Computed values

Mg5Te4Se in I4/mmm; r²SCAN; ρ 4.68 g cm⁻³; decomposition energy (negative if stable) 82 meV/atom; crystal binding energy relative to isolated atoms 3.08 eV atom⁻¹
MnPt4Cu3 in No. 139; r²SCAN; formation energy from the elements -0.3 eV atom⁻¹